With GGA-PBEsol, we obtain for an In-for-Ag substitution (InAg) in Ag2 La1 Pd4 [I4/mmm, No. 139] (1 in 8) a substitution energy E_sub of -1.22 eV.
Calculations on a Hg-for-Al substitution (HgAl) in Al1 Cr1 F6 [P-31c, No. 163] (1 in 6) with GAM (remark: doubtful: it includes the strain energy of another functional's geometry) yield a substitution energy E_sub of 8.55 eV.